Computed values

The (001) surface of PdSi (P213) (4.9 Å film) was studied in DFT (PBEsol) (remark: doubtful: it includes the strain energy of another functional's geometry), where its surface formation energy equals 0.9 J/m^2. The (110) surface of beta-brass (CuZn) (Pm-3m) (6.2 Å film) was studied in DFT (PBE) (remark: doubtful: it includes the strain energy of another functional's geometry), where its surface formation energy equals 1.1 J/m^2. a L12 Ga3Lu(111) slab (d_slab = 7.2 Å) was studied in DFT (r2SCAN), where its surface formation energy equals 1.1 J/m^2. Within DFT (PBE), an ordered PtGe0.5Si0.5(100) slab (Pmn21) (d_slab = 5.5 Å) is found to have a surface formation energy of 1.2 J/m^2. The (110) surface plane of stishovite (silicon dioxide) (d_slab = 14.7 Å) was studied in DFT (LDA), where its surface formation energy equals 1.7 J/m^2. Experimentally, SiO2 (amorphous) has a mean surface energy of 0.26 J/m² (296 K, total surface energy, anhydrous, heat of solution). Within DFT (LDA), a platinum digermanide(010) slab (Pnnm) (d_slab = 12.4 Å) (remark: doubtful: it includes the strain energy of another functional's geometry) is found to have a surface formation energy of 1.4 J/m^2. Within PBE+D3, the (110) surface of B2 MgAu (Pm-3m) (11.5 Å film) (remark: doubtful: it includes the strain energy of another functional's geometry) is found to have a surface formation energy of 1.4 J/m^2. Within DFT (r2SCAN), the (11-20) surface of CaAgAs (P63/mmc) (4.4 Å film) is found to have a surface formation energy of 0.8 J/m^2. a wurtzite gallium(III) phosphide(11-20) slab (P63mc) (d_slab = 7.6 Å) was studied in DFT (PBEsol) (remark: doubtful: it includes the strain energy of another functional's geometry), where its surface formation energy equals 0.8 J/m^2. In the lab, GaP (zinc-blende, F-43m) shows a surface energy of 1.9 J/m² ((110) face). Within DFT (PBE), an anti-CdI2-type dititanium oxide(11-20) slab (d_slab = 4.4 Å) (remark: doubtful: it includes the strain energy of another functional's geometry) is found to have a surface formation energy of 2.2 J/m^2. a tetragonal zirconium dioxide(101) slab (d_slab = 11.8 Å) was studied in DFT (LDA) (remark: doubtful: it includes the strain energy of another functional's geometry), where its surface formation energy equals 1.4 J/m^2. When ZrO2 (tetragonal, P42/nmc) is measured, the mean surface energy is 0.9 J/m² (powder, nanostructure, surface enthalpy, nanocrystalline, area from XRD crystallite size, oxide melt solution calorimetry). an Al5Cu3Ru2(110) slab (C2/m) (d_slab = 7.9 Å) was studied in MACE-MPA-0 (machine-learned potential), where its surface formation energy equals 1.6 J/m^2. an Al2TaSc(100) slab (Pmn21) (d_slab = 3.8 Å) was studied in DFT (PBE), where its surface formation energy equals 1.7 J/m^2. Within DFT (LDA), a Ga2Ag2ZrSr(100) slab (Imm2) (d_slab = 8.6 Å) (remark: doubtful: it includes the strain energy of another functional's geometry) is found to have a surface formation energy of 1.5 J/m^2. The (10-10) surface of alpha-NiS (P63/mmc) (5.9 Å film) was studied in DFT (LDA) (remark: doubtful: it includes the strain energy of another functional's geometry), where its surface formation energy equals 0.8 J/m^2. a cubic silver(I) oxide(111) slab (d_slab = 11.1 Å) was studied in DFT (PBE), where its surface formation energy equals 0.5 J/m^2. Within DFT (r2SCAN), a wurtzite-derived β-copper gallium oxide(100) slab (d_slab = 5.3 Å) is found to have a surface formation energy of 0.7 J/m^2. The (100) surface of Fe3Co (Pmma) (5.9 Å film) was studied in MEAM (force field), where its surface formation energy equals 2.4 J/m^2. an ordered Zr0.25Ti0.75N(110) slab (P4/mmm) (d_slab = 10.8 Å) was studied in DFT (PBE) (remark: doubtful: it includes the strain energy of another functional's geometry), where its surface formation energy equals 1.2 J/m^2. a zirconium silicon sulfide(100) slab (P4/nmm) (d_slab = 7.0 Å) was studied in DFT (r2SCAN), where its surface formation energy equals 1.6 J/m^2. a Mo2WTa(010) slab (Cmm2) (d_slab = 9.1 Å) was studied in DFT (PBEsol) (remark: doubtful: it includes the strain energy of another functional's geometry), where its surface formation energy equals 3.2 J/m^2. Within MACE-MPA-0 (machine-learned potential), an AgLaO2(11-20) slab (R-3m) (d_slab = 5.8 Å) is found to have a surface formation energy of 0.8 J/m^2. an IGZO(11-20) slab (R3m) (d_slab = 8.3 Å) was studied in vdW-DF (remark: doubtful: it includes the strain energy of another functional's geometry), where its surface formation energy equals 1.1 J/m^2. The (10-10) surface of wurtzite GaSb (P63mc) (7.6 Å film) was studied in PET-OMAD-S (machine-learned potential), where its surface formation energy equals 0.4 J/m^2.